DFT results

## LaPt2GeSn (Pmm2, No. 25), -3% uniaxial strain along [001]
PBEsol results
mean density of states in a window of roughly ±0.2 eV centred on EF: 0.564 states/eV per atom

## Bi2SeTe2, 2D form
r²SCAN results
EA: 4.56 eV

## 2H-SiC, -1.5% uniaxial strain along [0001]
r²SCAN results
direction-averaged hole mass mh (harmonic mean): 0.600 m_0
total energy per atom referenced to zero strain: 4.257 meV per atom
uniaxial tensile stress (negative in compression): -8.768 GPa
measured: SiC (6H, P63mc): hole mass = 1 m_e (p-type, Hall measurements)

## β-LiAlH4
HSE06 results
computed direct band gap: 4.901 eV